Computed values

orthorhombic ordered Hf$_{0.25}$Ti$_{0.75}$O$_2$ (Immm), Nb replacing Ti (site 2 of 2), 1 in 9 | PW91 (remark: doubtful: it includes the strain energy of another functional's geometry) | substitution energy 1.61 eV
hexagonal tungsten bronze-type aluminum fluoride, Pb replacing Al (site 1 of 2), 1 in 6 | DFT (LDA) (remark: doubtful: it includes the strain energy of another functional's geometry) | substitution energy 7.79 eV
LaLuO3 (P3m1), Ca substituting for Lu, 1 in 6 | SevenNet-0 (machine-learned potential) | substitution energy 2.91 eV
rhombohedral Ge1 Sb1 Sc1 Te4 (R3m), Ga replacing Ge, 1 in 4 | SevenNet-l3i5 (machine-learned potential) (remark: doubtful: it includes the strain energy of another functional's geometry) | substitution energy -0.33 eV
bcc tantalum, Ti at a substitutional site, 1 in 32 | DFT-PBE | substitution energy 0.16 eV
elpasolite CLYC (Fm-3m), Tl replacing Cs, 1 in 8 | PBEsol+SOC (remark: doubtful: it includes the strain energy of another functional's geometry) | substitution energy 2.71 eV
rhombohedral Ge1 S4 Sb2 (R3m), As replacing S (site 3 of 4), 1 in 16 | MACE-MPA-0 (machine-learned potential) (remark: doubtful: it includes the strain energy of another functional's geometry) | substitution energy 0.87 eV
trigonal Cd2 Hg1 S2 Te1 (P3m1), P replacing S (next to 3 Cd and 1 Hg), 1 in 8 | DFT-PBEsol | substitution energy 1.28 eV
tetragonal Au1 Si3 Sr1 (I4mm), Cd replacing Au, under +0.75% of biaxial strain in the (001) plane (on the ordered crystal's own axes), 1 in 9 | optB86b-vdW (remark: doubtful: it includes the strain energy of another functional's geometry) | substitution energy 1.39 eV
trigonal ordered Cd$_{0.5}$Zn$_{0.5}$S$_{0.5}$Se$_{0.5}$ (P3m1), Cl replacing S, 1 in 9 | PET-MAD-S 1.6 (machine-learned potential) | substitution energy 0.22 eV
TiTaC2 (P4/mmm), Zr substituting for Ta, 1 in 8 | DFT-PBE | substitution energy -0.02 eV
tetragonal Cu2 La1 Sb4 Y1 (P4mm), Zr replacing La, 1 in 4 | r2SCAN+D3(BJ)-ATM (remark: doubtful: it includes the strain energy of another functional's geometry) | substitution energy 1.98 eV